Crystal & Space group & System & Method & Near-Fermi-level density of states (DOS, window half-width ≈ 0.4 eV) [states/eV per atom] \\
\hline
Pt2Ni3Cu5 & P-6m2 & - & vdW-DF2 & 0.919 \\
triclinic Ag$_7$Al & P-1 & neutral N in an interstitial position ($\mathrm{N_{i}}$), 24 atoms per supercell & r²SCAN+rVV10 & 0.253 \\